CuInSn (P42/mmc), at the lattice parameters of AuInSn by HISS => theoretical band gap 0.00 eV
BaMg5P4 (P-3m1), ε_[1-100] = +2.25%, uniaxial by vdW-DF2 => theoretical smallest direct gap 1.504 eV
Cr2Ir (Cmcm) by r2SCAN+rVV10+SOC => volume 12.4 Å³/atom
HfZr2Co6Sn3 (Immm) by r2SCAN meta-GGA (remark: without LO-TO splitting) => top optical phonon 235 cm-1
Cs2Y2MgCdSe6 (Amm2), on the lattice of Cs2Y2MgZnSe6 by r2SCAN0 => theoretical smallest direct gap 4.334 eV
PbZn3Te4 (R3m) by r2SCAN meta-GGA => hole mass (harmonic mean over directions) 0.445 m_e
LiZnSbO4 (I-4) by PET-OMAD-S+D3(BJ) (machine-learned potential) => volume 13.6 Å³/atom
ordered In0.25Ga0.5Al0.25Sb (I-4) by PET-OMat-S+D3(BJ) (machine-learned potential) (remark: without LO-TO splitting) => top optical phonon 301 cm-1